Computed values

Task: estimate the HSE06 hybrid DFT result for a neutral Ag interstitial in Mg4La5Ag in P4/mmm (40-atom cell).
Answer: electronic DOS in a window of about ±0.4 eV centered on the Fermi energy 0.812 states/eV per atom

Q: What does r²SCAN+SOC give for Pd8AgZn2 in C2/m?
A: The electronic DOS in a window of about ±0.4 eV centered on the Fermi energy is 0.733 states/eV per atom.

Task: estimate the HSE06 hybrid DFT result for MgCoZn12 in C2/m.
Answer: electronic DOS in a window of about ±0.4 eV centered on the Fermi energy 0.218 states/eV per atom

Q: What does DFT-LDA give for ScIrRh6 in Fm-3m?
A: The electronic DOS in a window of about ±0.4 eV centered on the Fermi energy is 0.935 states/eV per atom.

Task: estimate the TASK result for a N dopant on a C site (site 2 of 3) in TiTa2V3C3 in P3m1 (8.33% N substitution).
Answer: electronic DOS in a window of about ±0.4 eV centered on the Fermi energy 0.475 states/eV per atom

Task: estimate the DFT (PBEsol) result for Co at a substitutional site in rhombohedral bismuth (1 in every 32 substituted) (remark: doubtful: it relaxed to a cell whose proportions differ from the given one's by over 8%).
Answer: electronic DOS in a window of about ±0.4 eV centered on the Fermi energy 0.476 states/eV per atom

Q: What does DFT (PBEsol) give for Ta substituting for Hf (next to 6 C) in Hf4NbC4N in R-3m (1 in 16)?
A: The electronic DOS in a window of about ±0.4 eV centered on the Fermi energy is 0.240 states/eV per atom.

Task: estimate the r²SCAN+rVV10 result for PbO2 (lead dioxide) in Pnma.
Answer: electronic DOS in a window of about ±0.4 eV centered on the Fermi energy 0.531 states/eV per atom

Task: estimate the r²SCAN+D3(BJ)-ATM+SOC result for neutral antisite Pd on the Bi sublattice in SrPd4Bi2 in I4/mcm (supercell size: 28 atoms).
Answer: electronic DOS in a window of about ±0.4 eV centered on the Fermi energy 0.496 states/eV per atom

Task: estimate the r2SCAN meta-GGA result for RuNi3Al4 in P4/mmm.
Answer: electronic DOS in a window of about ±0.4 eV centered on the Fermi energy 0.416 states/eV per atom

Task: estimate the DFT (PBEsol) result for a neutral Zn-site vacancy (next to 4 Ni, 9 Zn and 1 Zr) in ZrNi5Zn7 in C2 (supercell size: 26 atoms).
Answer: electronic DOS in a window of about ±0.4 eV centered on the Fermi energy 0.574 states/eV per atom

Task: estimate the r2SCAN meta-GGA result for a Ni dopant on an Au site in Au2Zn3 in P-3m1 (1 in every 18 substituted).
Answer: electronic DOS in a window of about ±0.4 eV centered on the Fermi energy 0.338 states/eV per atom

Task: estimate the SG4 result for SrMgInAl2 in Imm2.
Answer: electronic DOS in a window of about ±0.4 eV centered on the Fermi energy 0.312 states/eV per atom

Task: estimate the r2SCAN meta-GGA result for a neutral Pt interstitial in ScPtZn in Cmcm (36-atom cell).
Answer: electronic DOS in a window of about ±0.4 eV centered on the Fermi energy 0.443 states/eV per atom

Task: estimate the r²SCAN+D3(BJ)-ATM result for Sr2Zn3Al4Si in P-4m2.
Answer: electronic DOS in a window of about ±0.4 eV centered on the Fermi energy 0.297 states/eV per atom

Task: estimate the DFT (PBEsol) result for an I dopant on a Se site in Sc5CSe4 in I4/m (1 in every 12 substituted).
Answer: electronic DOS in a window of about ±0.4 eV centered on the Fermi energy 0.488 states/eV per atom

Task: estimate the r²SCAN+rVV10 result for a Rh dopant on a Co site in CoCuO3 in R-3 (1 in every 8 substituted).
Answer: electronic DOS in a window of about ±0.4 eV centered on the Fermi energy 0.407 states/eV per atom, degree of spin polarisation around EF -44.93 % and maximum local spin moment 0.842 μ_B

Task: estimate the rev-vdW-DF2 result for a Cu dopant on a Pd site (5-fold site) in Y2Pd3ZnSi4 in P-4m2 (1 in every 12 substituted).
Answer: electronic DOS in a window of about ±0.4 eV centered on the Fermi energy 0.340 states/eV per atom

Q: What does DFT-LDA give for Ru2Cu7Al3 in P3m1?
A: The electronic DOS in a window of about ±0.4 eV centered on the Fermi energy is 0.502 states/eV per atom.

Task: estimate the DFT (PBEsol) result for Zr3Cr8Al in P3m1.
Answer: electronic DOS in a window of about ±0.4 eV centered on the Fermi energy 0.992 states/eV per atom

Task: estimate the DFT (PBEsol) result for a Ge dopant on a Si site in PtNiSi in P4/nmm (1 in every 8 substituted).
Answer: electronic DOS in a window of about ±0.4 eV centered on the Fermi energy 0.186 states/eV per atom

Task: estimate the DFT-LDA result for a neutral Sc vacancy (site 1 of 3) in Sc5As4Se in Immm (30-atom cell).
Answer: electronic DOS in a window of about ±0.4 eV centered on the Fermi energy 0.187 states/eV per atom

Q: What does MVS give for Mo3Ir in Pm-3n?
A: The electronic DOS in a window of about ±0.4 eV centered on the Fermi energy is 1.033 states/eV per atom.

Q: What does r²SCAN+D3(BJ) give for In substituting for Sn (site 1 of 3) in Sn3PtS5Te3 in Cm (1 in 6)?
A: The electronic DOS in a window of about ±0.4 eV centered on the Fermi energy is 0.134 states/eV per atom.

Q: What does DFT-LDA give for 1T-niobium disulfide in P-3m1?
A: The electronic DOS in a window of about ±0.4 eV centered on the Fermi energy is 0.536 states/eV per atom.

Task: estimate the r2SCAN meta-GGA result for CrRhPtPd in P4mm.
Answer: electronic DOS in a window of about ±0.4 eV centered on the Fermi energy 0.818 states/eV per atom and maximum local spin moment 2.785 μ_B

Task: estimate the r²SCAN+SOC result for a Ca dopant on a Pt site in PtCoO2 in R-3m (25% Ca substitution).
Answer: electronic DOS in a window of about ±0.4 eV centered on the Fermi energy 0.096 states/eV per atom

Task: estimate the DFT-LDA result for La3Pd2NiSn3 in P31m.
Answer: electronic DOS in a window of about ±0.4 eV centered on the Fermi energy 0.429 states/eV per atom

Q: What does HSE06 hybrid DFT give for YGa6 in P4/nbm?
A: The electronic DOS in a window of about ±0.4 eV centered on the Fermi energy is 0.162 states/eV per atom.

Q: What does r2SCAN meta-GGA give for Mg3HfCo8 in P3m1?
A: The electronic DOS in a window of about ±0.4 eV centered on the Fermi energy is 0.822 states/eV per atom, the degree of spin polarisation around EF is -54.90 % and the maximum local spin moment is 1.859 μ_B.

Task: estimate the DFT-LDA result for an O dopant on a N site (site 3 of 6) in TaW2N3 in P3m1 (1 in every 24 substituted).
Answer: electronic DOS in a window of about ±0.4 eV centered on the Fermi energy 0.612 states/eV per atom

Q: What does optB86b-vdW give for neutral antisite Pd on the Mg sublattice (14-fold site) in Mg3Pd4Al in I4/mmm (supercell size: 32 atoms)?
A: The electronic DOS in a window of about ±0.4 eV centered on the Fermi energy is 0.380 states/eV per atom.